r²SCAN predicts that shear displacement of 1/2[1-10] across the (111) slip plane in HfC (#225) has a magnitude of the slip displacement vector of 3.282 Å.

rev-vdW-DF2 gives the band of the O-H stretch of weakly hydrogen-bonded OH bonded to Hf and Si (one mode per cell) at the reacting site after the step O-HfCl3* + H2Se → O-HfCl2(SeH)* + HCl (earlier: HfCl4 binds at O-H and loses Cl as HCl) on α-cristobalite SiO2(101) surface with 4.9 single silanol groups per nm² (supercell cross-section 1.6 nm²) (remark: not checked against measurements; the product may have lower forms) an absolute IR intensity A per cell (E-field perpendicular to the surface) of 0.9 km/mol.

r2SCAN molecular dynamics predicts that the recoil ejection of Si from the surface of bare (0001) surface of β-Si3N4 in a reconstructed form (outward normal impulse on the silicon atom, bound to the surface via 4 nitrogen neighbors and recessed 0.61 Å from the highest atom, 1.50 nm² simulation cell at 0 K) (remark: not checked against measurements; a weaker kick sends it skimming sideways, and might free it in the end) has a recoil ejection threshold of 19.3 eV and a recoil threshold in units of the frozen-atom removal energy of 1.33.

LAK on r2SCAN geometries predicts that a Zn atom (bonded to 3 O; to 4 O without the defect; 2.47 Å from the defect) at an O vacancy (charge 0; the missing O was bonded to 4 Zn; nearest metals Zn at 1.5 Å, Zn at 1.8 Å, Zn at 1.9 Å, Zn at 2.5 Å and Zn at 3.3 Å) in amorphous ternary oxide containing gallium and zinc in a mole ratio of 1 to 5 (remark: such values missed their lab check; a learned potential made the glass) has a C_Q (e²qQ/h) of ⁶⁷Zn of 44.2 MHz.

TASK gives a V_O carrying 2 extra H atoms near the amorphous Al2O3/single-layer WSe2 interface (distance from interface 1 into the amorphous Al2O3: 1.7 Å) (remark: one site in one model; one charge is only metastable; includes a wider rearrangement of the stack; the same calculation in HSE06 missed its lab check) an E_t − E_V (+1/0, ML WSe2) of -0.51 eV.

PBEsol ΔSCF on r2SCAN+rVV10 geometries predicts that a Zr atom (bonded to 4 N, and to 2 Ru of the surface) of intact adsorbed Zr(NEtMe)4 on bare Ru(0001) (coverage 0.63 per nm²) (remark: its lab check passed, but had no case like this; its calibration, in a metal, may not carry over; less sure for a transition metal in a compound) has a Zr 3d5/2 core-level binding energy (CLBE, Fermi-level reference, aligned to one measured peak) of 179.77 eV.

RPBE//r2SCAN+rVV10 gives the ligand transfer F* + AlCl(CH3)2 → CH3* + AlFCl(CH3), which hands CH3 to a top Hf atom (originally bonded to 5 F and 3 O) on F-covered monoclinic HfO2(-111), 18.3 F atoms/nm² (1.31 nm^2 surface supercell) (remark: r2SCAN+rVV10 missed its lab check on barriers; a higher saddle may lie on the way; other bonds change too; the barrier may be largely the molecule's release from another site; the starting site has a lower form; the surface is metastable, as it has a lower form) an intrinsic barrier from the adsorbed state of 1.18 eV, a transition-state energy vs. reactants at infinite separation of 1.19 eV and a reverse barrier from the adsorbed products of 0.70 eV.

HSE06 on r2SCAN geometries predicts that an In atom (neighbours O at 2.08, 2.17, 2.17 and 2.34 Å; H at 1.76 Å; nearest metal In at 2.99 Å; 1.76 Å from the defect) at an O vacancy with one H 2.1 Å away (charge -1; as H on metal; the missing O was bonded to 3 In; the metals nearest to the vacant site are In at 1.6 Å, In at 1.8 Å, In at 2.1 Å, In at 3.6 Å and In at 3.8 Å) in amorphous In2O3 (remark: such values missed their lab check, which had only other elements; a learned potential made the glass; it may ionize in a larger cell; metals trap two of the electrons, and in HSE06 such forms are almost never as stable as charge +1) has a quadrupole coupling constant C_Q of ¹¹⁵In of -446 MHz and an electric field gradient asymmetry parameter of 0.53.

PBEsol ΔSCF on r2SCAN+rVV10 geometries gives an N atom (bonded to 2 H and C, and to Zr of the surface; donating an H bond to O) of intact adsorbed BuNH2 on hydroxylated monoclinic ZrO2 (-111) facet with 4.5 μ-OH groups per nm² (adsorbed at an areal density of 0.75/nm²) (remark: its lab check passed, but had no case like this; a bond of the surface opens) a N 1s core ionization energy (relative to the vacuum level of the surface with no adsorbate, calibrated using one experimental peak) of 404.12 eV.

r2SCAN ΔSCF on r2SCAN+rVV10 geometries gives an N atom (bonded to H, C and Si) of intact adsorbed SiH2(NHtBu)2 on TiSi2(001) (Strukturbericht C54, clean surface) (adsorbed at an areal density of 0.64/nm²) (remark: its lab check passed, but had no case like this; the thin slab distorts; the surface is metastable, as it has a lower form; at best metastable, as a reacted form is lower) a N 1s core-level binding energy (CLBE, Fermi-level reference, aligned to one measured peak) of 398.60 eV.

r²SCAN predicts that an O atom (bonded to 4 Zn; 3.00 Å from the defect) at interstitial H (charge +1; as a hydroxyl; nearest metals Zn at 2.2 Å, Zn at 2.3 Å, Zn at 2.5 Å, Zn at 2.7 Å and Zn at 2.7 Å) in amorphous ternary oxide containing indium and zinc in a mole ratio of 1 to 3 (remark: not checked against measurements; a learned potential made the glass; without the cell's charged background, about 0.2 eV higher per unit of positive charge; with the core hole its sign may differ) has an O 1s binding energy shift in the initial-state approximation, relative to the O mean in the pristine film of 0.00 eV and an O 1s binding energy shift in the initial-state approximation, relative to the same atom without the defect of 0.08 eV.

r2SCAN+rVV10 gives a shorted capacitor of wurtzite AlN (0001) between Al(111) electrodes (8 cation planes thick, fcc Al strained to fit the film, abrupt single-domain model, polarized from bottom to top, with one N vacancy in the layer of cation plane 7 from the bottom, one per 58 Å², neutral cell, planes counted from the interface that the polarization points away from) (remark: not checked against measurements; an electrode reconstructed) a mean Bader charge per cation in cation plane 7 of 2.24 e and a mean Bader charge per cation in cation plane 8 of 2.02 e.

r2SCAN+rVV10 gives the band of the Ti-Cl stretch of Cl bonded to Mo and Ti (one mode per cell) at the reacting site before the step TiCl2* → TiCl* + Cl* (earlier: TiCl4 dissociates at its bond to Cl, then the fragment gives Cl to the face) on bare (110)-oriented Mo (supercell cross-section 1.1 nm²) an average bond length for the stretching mode of 2.318 Å, an interatomic force constant along the bond axis, from the Cartesian Hessian of 7.8 eV/Å² and a relative contribution of the named vibration to the band of 67 %.

r2SCAN+rVV10 gives the reaction Zn-O + CH3OH → Zn-OCH3 + H-O of one molecule with one Zn-O bond in amorphous InGaZnO4 (at one 1.99 Å bond picked for a low product, with the attacked Zn bonded to 5 O, and the leaving O to 1 Ga, 2 Zn and 1 In at angles of 88°, 104° and 137° to the bond) (remark: this method missed its lab check on reaction energies; a learned potential made the glass; other bonds change too; the search is unsure in glasses with a metal; the molecule splits at another bond first; the attacked bond doesn't fully break) a G(products) − G(reactants) at 25 °C with each gas at 1 bar of 0.73 eV, a G(products) − G(reactants) at 400 °C with each gas at 1 bar of 1.48 eV and a G(products) − G(reactants) at 900 °C with each gas at 1 bar of 2.45 eV.

r2SCAN with a full core hole predicts that an O atom (neighbours Ga at 1.86 Å (which has 4 O), Ga at 1.86 Å (4 O), In at 2.19 Å (5 O); 3.72 Å from the defect) at an O vacancy (charge 0; the missing O was bonded to 1 In and 2 Ga; nearest metals Ga at 1.6 Å, In at 1.7 Å, Ga at 1.9 Å, Ga at 3.0 Å and Ga at 3.4 Å) in amorphous ternary oxide containing indium and gallium in a mole ratio of 1 to 2 (broadened by 1 eV, energy scale aligned to the experimental peak of ZnO) (remark: not checked against measurements; a learned potential made the glass) has an O K-edge XANES peak height (absolute cross section, peak 1 of 4) of 1.09 Mb, a cross section at the 2nd of 4 maxima in the O K-edge NEXAFS of 1.00 Mb, an O K-edge XANES peak cross-section (peak 3 of 4) of 0.45 Mb and an O K-edge NEXAFS peak height (absolute cross section, 4th of 4 peaks) of 0.47 Mb.

r2SCAN ΔSCF on r2SCAN+rVV10 geometries gives a Zr atom (bonded to 4 Cl, and to 2 As and Ga of the surface) of intact adsorbed ZrCl4 on bare, unpassivated (110) GaAs (adsorbed at an areal density of 0.74/nm²) (remark: not checked against measurements; less sure, as electrons probably drifted into a level that the hole pulls down; less sure for a transition metal in a compound) a Zr 3d5/2 chemical shift referenced to the zirconium atom bonded to 4 Cl in the free ZrCl4 molecule of -2.28 eV and a screening term in ΔE_B(Zr 3d5/2) relative to Zr bound to 4 Cl in ZrCl4(g) of -2.26 eV.

binary-encounter-Bethe (BEB) theory on G0W0 levels//ωB97X-D3(BJ) predicts that gaseous AsO(OH)2 (name: dihydroxooxoarsenic) (remark: not checked against measurements) has a position of the maximum in the electron ionisation cross-section of 88 eV.

LAK on r2SCAN geometries predicts that an In atom (bonded to 6 O at 2.13 to 2.33 Å) (the lower in coupling of 2 such) in amorphous ternary oxide containing indium and gallium in a mole ratio of 3 to 1 (defect-free quenched configuration #6) (remark: such values missed their lab check, which had only other elements; a learned potential made the glass) has a quadrupole coupling constant C_Q of ¹¹⁵In of -169 MHz.

r²SCAN gives an O atom (bonded to 2 In and 2 Ga; 2.65 Å from the defect) at an O vacancy with one H 3.1 Å away (charge -1; as H on metal; the missing O was bonded to 3 Ga; the metals nearest to the vacant site are Ga at 1.6 Å, Ga at 2.3 Å, Ga at 2.6 Å, Ga at 3.0 Å and Zn at 3.2 Å) in amorphous In-Ga-Zn oxide (In:Ga:Zn = 1:4:1) (remark: not checked against measurements; a learned potential made the glass; it may ionize in a larger cell; metals trap two of the electrons, and in HSE06 such forms are almost never as stable as charge +1; includes a lasting rearrangement of the glass; without the cell's charged background, about 0.2 eV higher per unit of positive charge; with the core hole its sign may differ) an O 1s binding energy shift in the initial-state approximation, relative to the O mean in the pristine film of 0.20 eV and an O 1s binding energy shift in the initial-state approximation, relative to the same atom without the defect of -0.27 eV.

DD-r2SCAN gives a complex of a Ga vacancy defect and a F interstitial in hexagonal GaN (net spin moment: 1 μB for charge +1, 2 μB for charge 0) (remark: the spin is unsure; may be a broken-symmetry spin state; the same atoms are lower as another defect; other motions may carry the capture; such barriers missed their lab check, and real ones can be far lower) a Marcus barrier height for electron trapping at the defect with charge +1 of 1.10 eV.

ωB97M-V//r2SCAN+rVV10 predicts that the reaction GaCl(g) + H* → GaHCl* (insertion in a surface bond) at a surface Al atom on H-covered (0001) surface of AlN (3/4 ML H, 1.00 nm² supercell) (remark: not checked against measurements; other bonds change too) has an E(product) − E(separated reactants) of -2.27 eV.

HSE06 predicts that B on C's site next to Si on C's site in 4H-SiC (P63mc) (4H polytype, charge 0, spin 1/2, on the quasi-cubic site of C and the quasi-cubic site of C, about C1 symmetry, nucleus: Si with 4 Si at 2.16 to 2.20 Å, part of the defect, 2.95 Å from the atom with the most spin) (remark: the isotropic part lacks core polarization) has a weakest principal silicon-29 hyperfine coupling of -10.4 MHz, a ²⁹Si hyperfine parameter A_2 (principal values ordered by magnitude) of -12.6 MHz and a largest-magnitude principal value of the ²⁹Si hyperfine tensor of -103 MHz.

optB88-vdW//rev-vdW-DF2 gives the dissociation step *SiCl2CH3 → *CH3 + *SiCl2 on the (0001) facet of Ti5Si3 terminated by both Si and Ti (remark: the same calculation in rev-vdW-DF2 missed its lab check; the program warned about an electronic state) a transition-state energy relative to the adsorbed reactant of 1.68 eV.

r2SCAN+rVV10 predicts that a 5-atom Sb cluster on bare RuAl(110) (lowest form found, unreacted with the surface) (remark: this method missed its lab check; the program warned about an electronic state; the slab's magnetism may be an artefact) has a binding energy per atom relative to isolated adatoms (positive = bound) of 0.06 eV, a dissociation energy for loss of one atom as an isolated adatom of 0.21 eV, a cohesive energy per atom of the adsorbed cluster, including its bonding to the surface, vs. free atoms (positive = bound) of 4.40 eV and an energy to split into supported clusters of 3 and 2 atoms of 0.26 eV.

HISS + transition-state theory with a kT/h prefactor gives a Si dangling bond (backed by three Si) near the interface of HfSiO4 on Si(001) (0.6 Å into the Si from interface 1, the upper (001) face of Si against HfSiO4, total charge +1, reaction: Si-H + H in a bond of the channel → bare Si + H2) (remark: one path at one site in one model; the H2 is bound to the site; the same calculation in HSE06 missed its lab check) a log10 of the backward rate constant in s⁻¹, including ZPE correction, at 125 °C of 6.2 and a log10 of the backward rate constant in s⁻¹, including ZPE correction, at 400 °C of 9.2.

B3LYP-D4/C-PCM with no outer waters predicts that [Ir(C5H7O2)(H2O)4]²⁺(aq) (octahedral, singlet, ligand bound by 2 carbonyl O; ligand, in any protonation state: acetylacetonate) has a highest harmonic vibrational frequency of 3767 cm^-1.

PBE0-D3(BJ)/SMD//B3LYP-D4 gives the splitting of the Hf–N bond of HfF3-NH2 (a molecular model of the oxidised surface of hafnium nitride) on reaction with HF in water (explicit solvation by 3 further H2O, 1 mol dm⁻³ etchant, mechanism in which the metal first coordinates the new ligand) (remark: this method missed its lab check; the change with temperature is unreliable; the metal has fewer neighbors than in many solids, so may react far more easily than its film; the metal may hold too few waters; ωB97M-V's barriers on metals are below measured ones) a log10 k (Eyring, per bond, k in s⁻¹, 80 °C, 1 M etchant) of 5.1.

HSE06 gives a Si vacancy with 2 N in place of 2 C beside it near the interface of SiO2 on the polar faces of 4H-SiC (3.2 Å into the 4H-SiC from interface 1, the Si face, (0001), of 4H-SiC against SiO2) (remark: one site in one model; the defect moves or rebonds away from this site; not checked against measurements) a passivation reaction energy (negative if exothermic) exchanging atoms with N2 molecules and graphite (Fermi level at mid-gap of 4H-SiC) of -5.62 eV.

rev-vdW-DF2 predicts that Mg_4/Ge(100)-p(2×2), clean, asymmetric dimers (most stable configuration found, no reaction with the surface) (remark: the same calculation in r2SCAN+rVV10 missed its lab check; an atom lies within the surface; the flat form isn't level) has a binding energy per atom relative to isolated adatoms (positive = bound) of 0.06 eV, an energy per atom relative to the bulk metal of -0.19 eV, a cohesive energy per atom of the adsorbed cluster, including its bonding to the surface, vs. free atoms (positive = bound) of 1.57 eV and an energy to split into supported clusters of 2 and 2 atoms of 0.07 eV.

r2SCAN+rVV10//rev-vdW-DF2 gives Rh(Me-amd)(CO)2 adsorbed on Rh(111) precovered with 5.7 NH per nm² (1.57 nm² cell, Me-amd: N,N'-dimethylacetamidinate) (remark: the same calculation in rev-vdW-DF2 missed its lab check on clean surfaces; the slab's lower magnetic state isn't used) a ΔE_ads (negative for stable adsorption) of -2.86 eV.

G0W0@ωB97X-D3(BJ)//ωB97X-D3(BJ) gives gaseous CH2FCF3 (name: 1,1,1,2-tetrafluoroethane) a binding energy of occupied level 7, counted from the highest, with levels of like energy grouped of 18.3 eV and a binding energy of occupied level 8, counted from the highest, with levels of like energy grouped of 18.3 eV.

HSE06 gives a complex of substitutional Cl on the O site and substitutional Zn on the Al site in α-Al2O3 (charge +1, spin 1/2, about C1 symmetry, nucleus: O with 3 Al at 1.87 to 2.03 Å, with the most spin) a net p-electron spin within the atom's projector augmented-wave sphere of 0.612 electrons.